First-principles data

Within r2SCAN meta-GGA, Sc2HfN2 [R-3m, No. 166] is found to have an incompressibility of 143 GPa.
scheelite-type SrCrO4 was studied in r2SCAN+U, where its incompressibility equals 77 GPa.
Within r2SCAN meta-GGA, Be2SnGeP4 [I-4, No. 82] is found to have an incompressibility of 84 GPa.
Within r2SCAN+rVV10, Ga4Bi3As [P-43m, No. 215] is found to have an incompressibility of 50 GPa.
Within r2SCAN meta-GGA, LiCa3RuO6 [R-3c, No. 167] is found to have an incompressibility of 114 GPa.
FeNiAs [Pm] was studied in r2SCAN meta-GGA, where its incompressibility equals 140 GPa.
Within r2SCAN meta-GGA, YMg2Fe9 [R-3m, No. 166] is found to have an incompressibility of 104 GPa.
MgGa2Te2S2 [R-3m, No. 166] was studied in r2SCAN+rVV10, where its incompressibility equals 33 GPa.
Within r2SCAN meta-GGA, Hf3ZnO [Pm-3m, No. 221] is found to have an incompressibility of 149 GPa.
Within r2SCAN+rVV10, Tl3BS3 [P21/m, No. 11] is found to have an incompressibility of 24 GPa.
Within r2SCAN meta-GGA, NbMoC [Fdd2] is found to have an incompressibility of 273 GPa.
pyrochlore Lu2Ti2O7 [Fd-3m] was studied in r2SCAN meta-GGA, where its incompressibility equals 211 GPa.
DyThNi4 [F-43m, No. 216] was studied in r2SCAN meta-GGA, where its incompressibility equals 132 GPa.
Within r2SCAN meta-GGA, La3GdO [Pm-3m, No. 221] is found to have an incompressibility of 48 GPa.
Sc5Bi4Se [R-3m, No. 166] was studied in r2SCAN meta-GGA, where its incompressibility equals 67 GPa.
InRuO4 [P21/c, No. 14] was studied in r2SCAN meta-GGA, where its incompressibility equals 200 GPa.
Within r2SCAN meta-GGA, Ba2CaRh [Immm, No. 71] is found to have an incompressibility of 14 GPa.
MnCo3Ga4 [P4/mmm, No. 123] was studied in r2SCAN meta-GGA, where its incompressibility equals 147 GPa.
Sr3AsN [Pm-3m] was studied in r2SCAN meta-GGA, where its incompressibility equals 52 GPa.
Dy2OsGa3 [P63/mmc, No. 194] was studied in r2SCAN meta-GGA, where its incompressibility equals 118 GPa.
CsPO3 [P21/c, No. 14] was studied in r2SCAN meta-GGA, where its incompressibility equals 28 GPa.
Ca6Co3RuO12 [R32] was studied in r2SCAN+U, where its incompressibility equals 142 GPa.
Na4RuO4 [P-1, No. 2] was studied in r2SCAN meta-GGA, where its incompressibility equals 44 GPa.
YNi2Ga [Pmma, No. 51] was studied in r2SCAN meta-GGA, where its incompressibility equals 107 GPa.
Sr2Nb5O9 [P4/mmm, No. 123] was studied in GGA-PBEsol, where its incompressibility equals 198 GPa.
zinc-blende InSb [F-43m] was studied in r2SCAN+rVV10, where its incompressibility equals 46 GPa. Experiment gives it a bulk modulus of 47 GPa (zincblende).
Within r2SCAN meta-GGA, LuSnSbO6 [P312, No. 149] is found to have an incompressibility of 164 GPa.
Within r2SCAN meta-GGA, ZrTi3C2 [R-3m] is found to have an incompressibility of 142 GPa.
Within r2SCAN+rVV10, Th2Cu2Sn [Cmmm, No. 65] is found to have an incompressibility of 92 GPa.
Within r2SCAN+rVV10, CsGe3As3 [Pnma, No. 62] is found to have an incompressibility of 25 GPa.
Within r2SCAN meta-GGA, Ca2LaTaO6 [P21, No. 4] is found to have an incompressibility of 138 GPa.
In2AlN3 [Cmc21, No. 36] was studied in r2SCAN meta-GGA, where its incompressibility equals 162 GPa.